## Rb3Ag4Br9 in R-3m
r2SCAN+rVV10 results
Fermi-level DOS projected onto Ag 4d orbitals (per eV per Ag atom): 0.30
Fermi-level DOS projected onto Br 4p orbitals (per eV per Br atom): 0.29

## Zn3B7O13Cl in R3c
r²SCAN results
incompressibility: 151 GPa

## CuIrMg in Imma
r²SCAN results
net magnetic moment μ: 0.10 μB per atom

## Li2Ca5F12 in C2/m
r²SCAN results
average partial charge on lithium by Bader partitioning: 0.92 e
average partial charge on calcium by Bader partitioning: 1.68 e
average partial charge on fluorine by Bader partitioning: -0.85 e

## LaGeS3 in Pna21
r²SCAN results
average partial charge on lanthanum by Bader partitioning: 1.98 e
average partial charge on germanium by Bader partitioning: 1.09 e
average partial charge on sulfur by Bader partitioning: -1.02 e

## CsRu2O8 in R-3m
r²SCAN results
average partial charge on cesium by Bader partitioning: 0.94 e
average partial charge on ruthenium by Bader partitioning: 2.34 e
average partial charge on oxygen by Bader partitioning: -0.70 e

## V₃W₅ in P4/mmm
r²SCAN results
formation energy: -0.09 eV per atom

## BiHfSe in C2/m
r2SCAN+rVV10 results
formation energy: -0.83 eV per atom